DFT results

crystal & system & functional & remark & stable charge state at the VBM of amorphous Si$_3$N$_4$ [e] & most stable charge state when E$_F$ lies at the CBM of a-Si$_3$N$_4$ [e] \\
\hline
a regular N atom (as a self-trapping site) near the interface of SiO2 on Si3N4 & 3.1 Å into the amorphous Si3N4 from interface 1, at a site bonded to 3 Si & HSE06 & one site in one model; shallow levels aren't counted & 0.00 & -2 \\